| compound | space group | method | result |
|---|---|---|---|
| Ag4TeO5 | I4/m | r2SCAN | formation energy from the elements -0.53 eV per atom |
| Ni3MnSr2Ge4 | P-4m2 | r2SCAN | Sr-site Vzz 1.48 ×10²¹ V/m²; ηQ(Sr) 0.01; absolute value of eQV_zz/h at the strontium nucleus 10.9 MHz; highest Sr NQR frequency 1.82 MHz; Mn-site Vzz 1.88 ×10²¹ V/m²; ηQ(Mn) 0.00 |
| SrZnIn | P63/mmc | r2SCAN | DOS at EF 0.51 per eV per atom |
| C8H7NO4S | P-1 | r2SCAN+rVV10 | N 2p electron count per atom (filled states) 1.9; occupied N 2p band center relative to the valence band maximum -8.26 eV; S 3p electron count per atom (filled states) 3.8; occupied S 3p band center relative to the valence band maximum -2.90 eV |
| FeLaSrO4 | I4mm | r2SCAN | mean Fe spin magnetic moment including the spin polarization it induces 4.72 Bohr magnetons |
| FeRb2SbF6 | I4/mmm | HSE06 | computed electronic band gap 2.09 eV |
| Y3Co7Ni2 | R-3m | r2SCAN | site-resolved magnetic moment (Ni) 0.47 Bohr magnetons |
| Al3Pt2MgLa2 | Cm | r2SCAN | dNN(Pt–Al) 2.53 Å; dNN(Mg–Pt) 2.67 Å; dNN(La–Pt) 3.02 Å |
| Cu7Mg | Fm-3m | r2SCAN | formation energy from the elements 0.01 eV per atom |
| EuCm3(PO4)4 | Cm | r2SCAN | V/N 12.9 Å³ per atom |
| GaPd7As2Te2 | I4/mmm | r2SCAN | imaginary part of the dielectric constant due to interband transitions at 0.5 eV 31; imaginary part of the dielectric constant due to interband transitions at 0.75 eV 36; imaginary part of the dielectric constant due to interband transitions at 1 eV 50; imaginary part of the dielectric constant due to interband transitions at 1.25 eV 46; imaginary part of the dielectric constant due to interband transitions at 1.5 eV 37; imaginary part of the dielectric constant due to interband transitions at 2 eV 23 |
| MnBa2TeO6 | Fm-3m | r2SCAN+U | highest O NQR frequency 2.21 MHz |
| AgSr2 | C2/m | r2SCAN | modulus of elasticity in shear 9.8 GPa; Young's modulus of elasticity 25.0 GPa; Poisson's ratio 0.28; ρ 3.93 g cm⁻³; modulus of hydrostatic compression 18.5 GPa; AU 0.55 |
| Cs2BiGaBr6 | I4/m | r2SCAN+rVV10 | mean Cs Bader volume 42.1 Å3; mean Bi Bader volume 22.0 Å3; mean Ga Bader volume 19.4 Å3; mean Br Bader volume 40.7 Å3 |
| LaInS3 | P21/m | r2SCAN | elastic tensor component C44 37.4 GPa; elastic tensor component C55 31.6 GPa; elastic tensor component C66 25.2 GPa; elastic tensor component C15 6.9 GPa; elastic tensor component C25 6.1 GPa; elastic tensor component C35 -1.7 GPa |
| Sr6Se5S | C2/m | r2SCAN+rVV10 | elastic tensor component C11 87.7 GPa; elastic tensor component C12 23.8 GPa; elastic tensor component C13 32.1 GPa; elastic tensor component C22 87.7 GPa; elastic tensor component C23 32.1 GPa; elastic tensor component C33 79.3 GPa |
| CuPdRhSc | Pmmm | r2SCAN | R(450 nm) 61 %; R(550 nm) 60 %; R(633 nm) 55 %; R(650 nm) 54 % |
| Pt10LaCa | Pmmm | r2SCAN | C_abs/V of a small sphere in water (400–700 nm) 15 μm²/μm³; C_abs/V of a small sphere in water (700–1350 nm) 4.0 μm²/μm³ |
| SnRh4As3 | Imm2 | r2SCAN | C_abs/V of a small sphere in water (400–700 nm) 13 μm²/μm³; C_abs/V of a small sphere in water (700–1350 nm) 4.9 μm²/μm³ |
| Sn2Mg2LaCa | P-3m1 | r2SCAN | imaginary part of the dielectric constant due to interband transitions at 3 eV 15; imaginary part of the dielectric constant due to interband transitions at 5 eV 6.4 |
| TiMn6O12 | P-1 | r2SCAN+U | convex hull distance ΔE_hull 85 meV per atom; ρ 4.93 g cm⁻³ |
| Ce2Cs2O5 | C2/m | r2SCAN | conduction-band density-of-states effective mass 23 m₀; electron effective density of states (Nc) at 300 K 2.7e+21 per cm³; energy distance from the lowest conduction band to the next 0.01 eV; effective mass of a hole (m*h) 3.8 m₀; hole DOS effective mass 3.9 m₀; effective density of states in the valence band at 300 K 1.9e+20 per cm³ |
| Li2Sr2Ge3 | Cmcm | r2SCAN | real part of the relative permittivity at 633 nm 7.1; imaginary part of the dielectric constant at a wavelength of 633 nm 7.0 |
| Ca5Al2Sb | I4/mcm | r2SCAN | bulk elastic modulus 33 GPa |